First-principles data

Within r²SCAN, a Si dangling bond (backed by two Si and one O) near the interface of Al2O3 on Si(001) (0.6 Å into the Si from interface 2, the lower (001) face of Si against Al2O3, total charge 0, reaction: Si-H + H′2 → Si-H′ + HH′) (remark: one path at one site in one model; the same calculation in HSE06 missed its lab check) is found to have a forward barrier of 1.98 eV, a reverse barrier of 1.99 eV and a reaction energy (final less initial state) of -0.02 eV.

Within PBEsol ΔSCF on HSE06 geometries, an O atom (bonded to 3 Hf at 1.95 to 2.24 Å; 5.6 Å into the amorphous HfO2 from the interface) in a stack of amorphous InGaZn4O7 capped with amorphous HfO2 (remark: atoms' shifts narrowly missed their lab check; one small model of the interface) is found to have a core-level O 1s binding-energy shift (relative to the mean line inside the amorphous HfO2) of 0.33 eV, an initial-state part of the O 1s shift (relative to the mean line inside the amorphous HfO2) of 0.25 eV and a final-state (screening) part of the O 1s shift (relative to the mean line inside the amorphous HfO2) of 0.08 eV.

A C atom (in C12H10Co2O6; bonded to 3 H and C; one of 3 alike) of reacted dicobalt hexacarbonyl tert-butylacetylene (rearranged) on bare Al(111) (coverage 0.91 per nm²) was studied in r2SCAN on r2SCAN+rVV10 geometries (remark: other products may be lower; the hole is probably overscreened in this small cell; a charge-transfer final state, so the main line may lie higher), where its Bader charge of C (with the core hole, counting its charge) equals -1.08 e and its adsorbate's gain of Bader electrons with the core hole (which overstates the charge transfer) equals 0.67.

Within HISS, V_O with added N near the a-Al2O3/a-InGaZn4O7 interface (0.2 Å from interface 1 on the amorphous Al2O3 side) (remark: one site in one model; the defect moves or rebonds away from this site; includes a wider rearrangement of the stack; the same calculation in HSE06 missed its lab check) is found to have a transition level above valence band of amorphous InGaZn4O7 (+4/+2) of 1.56 eV.

Si on Y's site next to Zr on Y's site in cubic Y2O3 (space group Ia-3) (charge +1, spin 1/2, on the Y site with 6 O at a mean 2.28 Å and the Y site with 6 O at a mean 2.28 Å, about C1 symmetry, nucleus: O with 3 Y at 2.25 to 2.28 Å and 1 Zr at 2.27 Å, 2.27 Å from the atom with the most spin) was studied in HSE (remark: this charge is never the stable one), where its principal ¹⁷O hyperfine value (smallest in size) equals -7.87 MHz, its principal ¹⁷O hyperfine value (middle in size) equals -8.26 MHz, its principal ¹⁷O hyperfine value (largest in size) equals -21.4 MHz and its core-polarization part of the isotropic ¹⁷O hyperfine coupling equals 2.76 MHz.

The scandium–vacancy complex (ScAl–VN) in wurtzite AlN (space group P63mc) (charge -2, spin 1/2, about C1 symmetry, nucleus: Sc with 3 N at 2.13 to 2.18 Å, part of the defect and with the most spin) was studied in PBEsol on HSE06 geometries (remark: not checked against measurements; the sign means little, as η is near 1), where its quadrupole coupling eQVzz/h of ⁴⁵Sc equals -9.16 MHz.

Within optB88-vdW//rev-vdW-DF2, the bond-breaking step SiH4* → SiH3* + H* on fluorine-precovered molybdenum (321), 10.8 F nm⁻² (lateral cell area: 1.11 nm²) (remark: not checked against measurements; the layer rearranges into a higher form than its reference, and a lower one may exist; an adsorbed state may be short-lived; it may split as it lands) is found to have a reaction energy (each species adsorbed separately) of -0.30 eV.

Within PBEsol on HSE06 geometries, F on O's site next to F on O's site in HfZrO4 (space group Pc) (polar orthorhombic phase, Hf and Zr in alternate (001) planes, charge +1, spin 1/2, on the O site with 1 Hf and 2 Zr at a mean 2.11 Å and the O site with 2 Hf and 1 Zr at a mean 2.11 Å, about C1 symmetry, nucleus: Zr with 5 O at 2.13 to 2.22 Å and 2 F at 2.18 to 2.33 Å, with the most spin) (remark: not checked against measurements; this charge is never the stable one; the sign means little, as η is near 1) is found to have a quadrupole coupling eQVzz/h of ⁹¹Zr of 43.2 MHz.

Within r²SCAN, an N vacancy with added S near the Al2O3/GaN(0001) interface (1.5 Å from the Al2O3/Ga-face GaN(0001) interface (interface 1), on the GaN side) (remark: one site in one model; the defect moves or rebonds away from this site; includes a wider rearrangement of the stack; not checked against measurements) is found to have a binding energy (positive if bound) relative to a free S atom (charge +1 before and after) of 4.36 eV, a binding energy (positive if bound) relative to a free S atom (Fermi level at mid-gap of GaN) of 4.36 eV and a binding energy (positive if bound) relative to a free S atom (Fermi level at the CBM of GaN) of 4.36 eV.

Vanadium on the lanthanum site in hexagonal La2O3 (space group P-3m1) (charge state +1, total spin 1/2, point group approx. Cs) was studied in PBEsol on HSE06 geometries, where its net spin on all the La atoms equals 0.03 electrons, its net spin on all the O atoms equals 0.09 electrons and its net spin on all the V atoms equals 0.88 electrons.

the gas-phase abstraction CrO2Cl2 + CH3 → CrO2Cl + CH3Cl was studied in transition-state theory with Eckart tunneling on CCSD(T)//ωB97X-D3(BJ) (remark: not checked against measurements; its basis overbinds saddles with such heavy atoms, so the barrier is probably too low), where its log10 of the rate constant in cm³ molecule⁻¹ s⁻¹ (100 °C, high-pressure limit) equals -14.2, its log10 of the rate constant in cm³ molecule⁻¹ s⁻¹ (200 °C, high-pressure limit) equals -13.8, its log10 of the rate constant in cm³ molecule⁻¹ s⁻¹ (300 °C, high-pressure limit) equals -13.4 and its log10 of the rate constant in cm³ molecule⁻¹ s⁻¹ (400 °C, high-pressure limit) equals -13.2.

gaseous GeCl2(NEt2) (name: dichloro(diethylamido)germanium) was studied in G0W0@ωB97X-D3(BJ)//ωB97X-D3(BJ) (remark: not checked against measurements), where its binding energy of occupied level 7 (counted from the highest, with levels of like energy grouped) equals 12.1 eV, its binding energy of occupied level 8 (counted from the highest, with levels of like energy grouped) equals 12.4 eV, its binding energy of occupied level 9 (counted from the highest, with levels of like energy grouped) equals 12.4 eV, its binding energy of occupied level 10 (counted from the highest, with levels of like energy grouped) equals 12.9 eV, its binding energy of occupied level 11 (counted from the highest, with levels of like energy grouped) equals 12.9 eV and its binding energy of occupied level 12 (counted from the highest, with levels of like energy grouped) equals 13.4 eV.

Sc on Hf's site next to a vacancy of O in monoclinic HfO2 (space group P21/c) (charge +2, spin 1/2, on the O site with 3 Hf at a mean 2.08 Å, about C1 symmetry, nucleus: Hf with 7 O at 2.04 to 2.26 Å, 4.61 Å from the atom with the most spin) was studied in DD-PBE0 on HSE06 geometries (remark: the isotropic part lacks core polarization), where its isotropic ¹⁷⁷Hf hyperfine coupling a equals 3.14 MHz and its axial ¹⁷⁷Hf hyperfine coupling b (A∥ = a + 2b) equals 1.25 MHz.

Within HISS, W on Si's site near the interface of SiO2 on Si3N4 (1.2 Å into the amorphous SiO2 from interface 2, at a site bonded to 1 N + 3 O) (remark: one site in one model; one charge is only metastable; the same calculation in HSE06 missed its lab check) is found to have a transition level above valence band of amorphous Si3N4 (+2/+1) of -0.23 eV.

Within r2SCAN+rVV10, a single Fe adatom at a B step (with a triangular microfacet) of Zn(0001) (remark: a lower site may have been missed; the adatom is metastable, as it's lower once it enters or rearranges the surface) is found to have a distance to the nearest Zn atom (at the step's foot) of 2.41 Å, a Bader charge (at the step's foot) of 0.23 e and a magnitude of its Hirshfeld spin moment (at the step's foot) of 3.08 μB.

Within r2SCAN+rVV10//rev-vdW-DF2, CH2C(O)O* + O* → CHC(O)O* + OH* on Ir(100) (remark: the same calculation in rev-vdW-DF2 missed its lab check) is found to have an activation barrier from the separately adsorbed reactants of 1.24 eV.

Within ωB97M-V//ωB97X-D3(BJ), gaseous La(OH)(OEt)2 (name: diethoxo(hydroxo)lanthanum) is found to have a O 2p share of the orbital emptied by vertical ionization of 72 %, a H 1s share of the orbital emptied by vertical ionization of 14 %, a C 2p share of the orbital emptied by vertical ionization of 8 % and a root-mean-square radius of the orbital emptied by vertical ionization of 1.5 Å.

Within G0W0@ωB97X-D3(BJ)//ωB97X-D3(BJ), gaseous Mo(NtBu)2(NH2)2 (name: diamidobis(tert-butylimido)molybdenum) (remark: not checked against measurements) is found to have a binding energy of occupied level 1 (counted from the highest, with levels of like energy grouped) of 8.1 eV, a binding energy of occupied level 2 (counted from the highest, with levels of like energy grouped) of 8.7 eV, a binding energy of occupied level 3 (counted from the highest, with levels of like energy grouped) of 9.1 eV, a binding energy of occupied level 4 (counted from the highest, with levels of like energy grouped) of 9.9 eV, a binding energy of occupied level 5 (counted from the highest, with levels of like energy grouped) of 10.7 eV and a binding energy of occupied level 6 (counted from the highest, with levels of like energy grouped) of 11.8 eV.

the aqueous cleavage of the Si-O bond of Si(OH)3-OGe(OH)3 (a cluster model of SiGe's oxide) by two HF (associative reaction path, 1 M etchant as a preformed complex, 3 added explicit waters) was studied in ωB97M-V/C-PCM//B3LYP-D4 (remark: this method missed its lab check; a lower path may exist), where its Gibbs energy barrier at 25 °C (largest rise from the reactants or any minimum reached first) equals 57.8 kJ/mol and its log10 of the Eyring rate per bond in s⁻¹ (25 °C, 1 mol/L of preassociated etchant) equals 2.7.

dangling bond on a silicon atom with two Si and one O nearest neighbors, in the vicinity of the HfSiO4/Si(001) interface (0.6 Å into the Si from interface 2, the lower (001) face of Si against HfSiO4, total charge -1, reaction: Si-H + H in a bond of the channel → bare Si + H2) was studied in HSE (remark: one path at one site in one model; the bonds that change differ from those named; this method missed its lab check), where its forward barrier equals 1.30 eV, its reverse barrier equals 0.47 eV and its reaction energy (final less initial state) equals 0.83 eV.

An O atom (neighbours Ga at 1.89 Å (which has 4 O), Ga at 1.92 Å (3 O), Ga at 1.98 Å (5 O); 2.08 Å from the defect) at an O vacancy with one H 2.4 Å away (charge -1; as H on metal; the missing O was bonded to 3 Ga; the metals nearest to the vacant site are Ga at 1.4 Å, Zn at 2.0 Å, Ga at 2.3 Å, Zn at 3.0 Å and Ga at 3.2 Å) in amorphous multicomponent oxide with In, Ga and Zn cations in a mole ratio of 1:2:1 was studied in HSE06 ΔSCF on r2SCAN geometries (remark: not checked against measurements; a learned potential made the glass; metals trap two of the electrons, and in HSE06 such forms are almost never as stable as charge +1; without the cell's charged background, about 0.2 eV higher per unit of positive charge), where its core-level O 1s binding-energy shift (relative to its element's mean in the defect-free film) equals 0.30 eV.

Within B3LYP-D4/C-PCM, the aqueous cleavage of the Si-O bond of Si(OH)3-OH by acid hydrolysis with H3O⁺ (4 further explicit waters, etchant at 1 mol/L, associative path) (remark: this method missed its lab check; probably too high, as the hydronium must stay beside the bond) is found to have a Gibbs energy rise at 25 °C (between the two points that set ωB97M-V's barrier) of 76.2 kJ/mol.

Within r²SCAN, interstitial Re in amorphous Ti35Al15N50 (relaxed from the largest voids, site-averaged) (remark: not checked against measurements; a learned potential made the glass) is found to have a solution energy (against bulk Re) of 2.22 eV.

Within GGA-PBEsol, a free-standing [2-1-10] nanowire (d = 1.52 nm) of Co (space group P63/mmc) (43 atoms in one repeat length) (remark: a lower magnetic state may have been missed) is found to have a largest atomic magnetic moment of 1.78 μB, a lowest atomic magnetic moment (negative if opposed to the largest) of 1.51 μB and a net sum of the atomic magnetic moments (per 43-atom cell) of 70.66 μB.

Within HSE06 on r2SCAN geometries, an O atom (bonded to 1 Ga and 3 Zn; 2.74 Å from the defect) at an O vacancy (charge 0; the missing O was bonded to 1 In, 1 Ga and 1 Zn; nearest metals Ga at 1.7 Å, Zn at 1.8 Å, Zn at 2.6 Å, In at 2.9 Å and Ga at 3.7 Å) in amorphous multicomponent oxide with In, Ga and Zn cations in a mole ratio of 2:1:2 (remark: such values missed their lab check; a learned potential made the glass) is found to have a quadrupole coupling C_Q of ¹⁷O of -3.96 MHz.

the short-circuited VN(111)/wz-ZnO(0001)/VN(111) heterostructure with each electrode terminated by its N plane (sharp-interface monodomain model, 8 cation planes, VN (NaCl prototype, Fm-3m) strained to the film's in-plane cell) was studied in PBEsol on r2SCAN+rVV10 geometries (remark: the same calculation in r2SCAN+rVV10 missed its lab check; an electrode reconstructed; a band edge is near the Fermi level in r2SCAN+rVV10, so carriers may spill into the film; includes any change in the interface's bonding), where its change in the electron barrier on polarization switching (pointing away from the electrode minus toward it) equals 0.69 eV.

A Ga atom (with a share of the trapped electrons; neighbours O at 1.89, 1.90 and 1.90 Å; nearest metal Ga at 2.45 Å; 1.54 Å from the defect) at an O vacancy holding one H (charge -1; as H on metal; the missing O was bonded to 3 Ga; nearest metals Ga at 1.5 Å, Ga at 1.7 Å, Ga at 2.0 Å, Ga at 3.1 Å and Ga at 3.3 Å) in Ga2O3 with an amorphous structure was studied in r²SCAN (remark: not checked against measurements; a learned potential made the glass; metals trap two of the electrons; without the cell's charged background, about 0.2 eV higher per unit of positive charge; with the core hole its sign may differ), where its initial-state Ga 1s binding-energy shift (relative to its element's mean in the defect-free film) equals -0.38 eV and its initial-state Ga 1s binding-energy shift (relative to the same atom without the defect) equals -0.07 eV.

the gas-phase ion-pair formation e⁻ + NbCl4(NHtBu) → NbCl3(NHtBu)⁺ + Cl⁻ + e⁻ was studied in PBE0-D3(BJ)//ωB97X-D3(BJ) (remark: not checked against measurements), where its thermochemical threshold energy at 0 K equals 6.41 eV.

Within HSE06 ΔSCF on r2SCAN+rVV10 geometries, an F atom (in F4HO2W; bonded to W; accepting 2 H bonds from O; one of 4 alike) of the adsorbed product of the step O-WF5* + H2O2 → O-WF4(OOH)* + HF (earlier: WF6 binds at O-H and loses F as HF) on α-cristobalite SiO2 (101) with silanol number α_OH = 4.9 nm⁻² (single silanols) (coverage 0.61 × 10¹⁴ cm⁻²) (remark: not checked against measurements; the product may have lower forms) is found to have a core-level F 1s binding-energy shift (relative to F bonded to W in gaseous WF6) of -2.04 eV.

a single Co adatom on Zr-substituted Ta(110) (Zr in 1/4 of the top layer) was studied in r2SCAN+rVV10 (remark: not checked against measurements; functionals disagree on its spin; the slab's magnetism may be an artefact; the added element's arrangement is assumed), where its hopping diffusion barrier in the easiest direction equals 1.014 eV.

Cobalt on the aluminum site (CoAl) in ordered In0.25Al0.75As (space group P-43m) (chemically ordered alloy, elemental reservoirs (Δμ_i = 0 for all species)) was studied in HSE (remark: a hybrid suits this metal reservoir poorly; not checked against measurements), where its formation energy with Fermi level in mid gap equals 0.93 eV, its most stable charge with Fermi level in mid gap equals -1 e, its formation energy with Fermi level at valence band top (charge +1) equals 1.73 eV, its formation energy with Fermi level at valence band top (charge 0) equals 1.74 eV and its formation energy with Fermi level at valence band top (charge -1) equals 2.00 eV.

Within HSE06 ΔSCF on r2SCAN geometries, the metal atom (of those within 4 Å) whose 1s level changes most at interstitial H (charge +1) in a-InGaZnO4 at a low density of 5.24 g/cm³ (remark: not checked against measurements; a learned potential made the glass; without the cell's charged background, about 0.2 eV higher per unit of positive charge; some sites include a lasting rearrangement of the glass) is found to have a core-level Zn 2p binding-energy shift (relative to its element's mean in the defect-free film, mean over 16 sites where that is Zn) of 0.34 eV, a core-level Zn 2p binding-energy shift (relative to its element's mean in the defect-free film, lowest of 16 sites where that is Zn) of -0.22 eV, a core-level Zn 2p binding-energy shift (relative to its element's mean in the defect-free film, highest of 16 sites where that is Zn) of 1.08 eV and a core-level Zn 2p binding-energy shift (relative to its element's mean in the defect-free film, mean over the 12 sites where it's bonded to 4 O) of 0.24 eV.